Computed values

Formula; Symmetry; System; Method; Remark; Direction-averaged hole mass mh (harmonic mean) [m0]
strontium metaniobate; P4/mmm; biaxial ε∥ = +2.25%, (001) plane; r2SCAN; doubtful; 1.525
cubic perovskite potassium cadmium fluoride; -; at p = 12 GPa; PBEsol; doubtful; 0.858
Y2AlN3; C2/m; -; PBE; -; 0.343
germanium(IV) bromide; P4̄3m; biaxial ε∥ = +3%, (001) plane; LAK; doubtful; 2.432
CdHgZn2S4; P3m1; at 8 GPa; r2SCAN+D3(BJ); -; 0.434
Hf1 O8 Si1 Ti2; Pmmm; -; optB88-vdW+U; -; 2.309
PbZnZr2O6; P4/mmm; -; PBEsol; doubtful: the gap is so narrow that the bands may be inverted; 1.679
F3 O4 P1 Sn3; R3; -; PBE; doubtful; 4.038